TiMo7 in P4/mmm, No. 123, Mo_Ti^{×} center, 32-atom cell, Ti-rich growth conditions; PET-MAD-S 1.6 (machine-learned potential); formation energy 0.7 eV
Rh3Ga2Al2 in R-3m, (0001) surface, 6.7 Å film; GAM; density of states within about 0.2 eV of the Fermi level 0.553 states/eV per atom
KC in I41/acd, B substituting for C, 1 in 16; DFT-r2SCAN; net spin moment of the cell 1 μB; largest spin moment on one atom 0.166 μB
PdAuAg (100) surface in C2, No. 5, 4.6 Å thick film; DFT-HSE06 (remark: doubtful); work function 5.0 eV
La2CrAl3 in P63/mmc, (10-10) surface, 4.9 Å film; r²SCAN+rVV10; net magnetic moment 0.5 μB per atom
TaNb3Ru4 in I4/mmm, No. 139; DFT-PBEsol; density of states within about 0.4 eV of the Fermi level 1.071 states/eV per atom
Rh4Pd3PtO8 in R-3m; MACE-MPA-0 (machine-learned potential); shear modulus (Hill average) 40.08 GPa; Young's modulus (Hill average) 109.0 GPa; elastic constant C11 160.0 GPa; elastic constant C12 93.63 GPa; elastic constant C13 100.3 GPa; elastic constant C33 304.9 GPa
Cs2Pb2I3Br3 in Pmc21, No. 26; PET-MAD-S 1.6 (machine-learned potential); transverse speed of sound in a polycrystal 1.045 km/s; elastic Debye temperature 99.76 K
BaCaZn (110) surface in P4/mmm, No. 123, 8.2 Å thick film; r²SCAN+SOC (remark: doubtful: it includes the strain energy of another functional's geometry); surface energy 0.5 J/m²
TiFePt2 in P4/mmm, No. 123, Ni_Fe center, 1-in-8 replacement; DFT (LDA); density of states within about 0.4 eV of the Fermi level 0.655 states/eV per atom; spin polarisation near the Fermi level -63.98 %; net spin moment of the cell 12.89 μB; largest spin moment on one atom 2.158 μB
CdIn2GeAs4 (100) surface in I-42m, No. 121, 6.0 Å thick film; DFT-r2SCAN; calculated smallest direct gap 0.844 eV
MgIr2Sn2, thin (10-10)-oriented layer, approximately 12 Å thick, indexed in the unit cell of the ordered structure; DFT-r2SCAN; density of states within about 0.2 eV of the Fermi level 0.441 states/eV per atom
ZrNbSn2Te8 in Pm, No. 6; BEEF-vdW; calculated band gap 0.0 eV
VTaO4 in P21/c, (010) surface, 4.7 Å film; DFT-PBEsol; largest spin moment on one atom 1.462 μB
Pd5Ni7, thin (100)-oriented layer, thickness ≈ 12 Å, indexed as {10-12} in the underlying hexagonal cell, Fe substituted for the outermost Pd; DFT-PBEsol; work function 4.9 eV
Y2Al3Si2 (100) surface in C2/m, No. 12, 5.0 Å thick film; HISS (remark: doubtful); density of states within about 0.2 eV of the Fermi level 0.347 states/eV per atom